* intermetallic ScPt2Ag (I4/mmm), V(Sc)^0 center, relative to the pure elements, supercell of 32 atoms: PBEsol energy of formation 4.60 eV
* In6Se3S2 (C2/m), V(S)^0 center, 33-atom supercell: optB88-vdW density of states within about 0.4 eV of the Fermi energy 0.212 states/eV per atom
* ordered InTe0.5Se0.5 (P-3m1), atomically thin sheet, number of layers: 1: PBEsol calculated minimum direct energy gap 1.121 eV
* Ga2NP (Cm), (010) surface, 7.0 Å film: r2SCAN+rVV10 calculated band gap Eg 1.09 eV
* wurtzite-derived ZnSiN2, In(Si) center, sublattice concentration 1/8: PBEsol total magnetization of the cell 0.975 Bohr magnetons, maximum local spin moment 0.116 Bohr magnetons
* Si6C (R3m), Si(i)^0 center, 42-atom supercell: PBEsol density of states within about 0.4 eV of the Fermi energy 0.168 states/eV per atom
* Pd3Se2 (R32): PBEsol average volume per atom 18.3 Å³ per atom
* ordered Na0.5Li0.5CaTlSn (P-4m2): PBEsol energy relative to the composition-weighted average of NaCaTlSn and LiCaTlSn in their F-43m forms 1.145 meV atom⁻¹
* intermetallic RhCo6Ni2Al3 (Fmmm), Al(Co)^0 center (next to 4 Al, 4 Co, 2 Ni and 2 Rh), 36-atom supercell: PBEsol (remark: doubtful: it relaxed to a cell whose proportions differ from the given one's by over 8%) density of states within about 0.4 eV of the Fermi energy 1.133 states/eV per atom, degree of spin polarisation around EF -47.04 %, total magnetization of the cell 23.18 Bohr magnetons, maximum local spin moment 1.333 Bohr magnetons
* scandium cobalt germanide ScCoGe (P-62m): r2SCAN second-order elastic constant C33 226.5 GPa, second-order elastic constant C44 101.5 GPa, VRH Poisson's ratio 0.254, speed of sound (longitudinal, polycrystalline) 6.234 km/s, transverse sound velocity vt of the polycrystalline aggregate 3.581 km/s, Debye temperature derived from elastic moduli 479.6 K
* BaNi2Al9 (P6/mmm), Cu substituting for Ni, 1 in 4: TM density of states within about 0.4 eV of the Fermi energy 0.374 states/eV per atom
* Sr3Ga3Al2 (P21/m), neutral Al vacancy, 32-atom cell: PBEsol density of states within about 0.4 eV of the Fermi energy 0.478 states/eV per atom
* scandium indium gallium nitride Sc5InGaN7 (R3m), Ti(Sc) center (site 3 of 5), 20% Ti substitution: r2SCAN0 (remark: doubtful) total magnetization of the cell 0.125 Bohr magnetons, maximum local spin moment 0.099 Bohr magnetons
* intermetallic PdNi4Cu3 (P2/c), Zn(Cu) center (site 1 of 2), sublattice concentration 1/12: r2SCAN substitutional energy -0.60 eV
* Zr2N2O (C2/m), V(N)^0 center (5-fold site), relative to the pure elements, supercell of 30 atoms: MACE-MPA-0 (machine-learned potential) energy of formation 2.70 eV
* niobium selenide Nb2Se (C2/m): HSE06 density of states within about 0.4 eV of the Fermi energy 0.460 states/eV per atom